First-principles data

Within r2SCAN, orthorhombic HoCd$_{3}$ in #63 is found to have a worst-axis ρ$_{0λ}$ of 20.8 ×10⁻¹⁶ Ω m².

Within r2SCAN, tetragonal SrPtAuAl$_{2}$ in #129 is found to have an electric field gradient V$_{zz}$ at Sr of 2.58 ×10²¹ V/m², an EFG asymmetry parameter η at the Sr site of 0.00, an absolute value of eQV_zz/h at the strontium nucleus of 19.0 MHz and a max. NQR freq. (Sr) of 3.17 MHz.

Within r2SCAN, monoclinic Ca$_{2}$TaNbN$_{4}$ in #10 is found to have a worst-axis ρ$_{0λ}$ of 22.2 ×10⁻¹⁶ Ω m².

triclinic C$_{15}$H$_{13}$ClN$_{2}$S in #2 was studied in r2SCAN+rVV10, where its per-atom electron population of the occupied S(3p) states equals 4.0, its occupied S 3p band center relative to the valence band maximum equals -2.82 eV, its per-atom electron population of the occupied Cl(3p) states equals 5.1 and its occupied Cl 3p band center relative to the valence band maximum equals -3.65 eV.

Within r2SCAN+rVV10, hexagonal W$_{3}$MoTe$_{8}$ in #187 is found to have an energy spacing of the two uppermost valence bands of 0.04 eV.

Within r2SCAN+rVV10, orthorhombic Na$_{2}$Se·5H$_{2}$O in #63 is found to have a m$_{e}$* along a of 0.36 m_e, an electron effective mass m$_{e}$* along the c direction of 0.39 m_e and a m$_{e}$*[010] of 0.47 m_e.

Within r2SCAN, orthorhombic V$_{3}$Rh$_{5}$ in #38 is found to have a V 3d partial density of states at the Fermi level per eV per V atom of 0.80 and a Rh 4d partial density of states at the Fermi level per eV per Rh atom of 0.34.

Within r2SCAN, Ba3CaSn2 in Ibam is found to have an energy spacing of the two uppermost valence bands of 0.00 eV.